| Compound | Symmetry | Method | Volume [Å³/atom] |
|---|---|---|---|
| rhombohedral CuTaO3 | R-3, No. 148 | MACE-MPA-0 (machine-learned potential) | 12.1 |
| triclinic PbHg2MgTeS3 | P1, No. 1 | DFT (PBEsol) | 27.5 |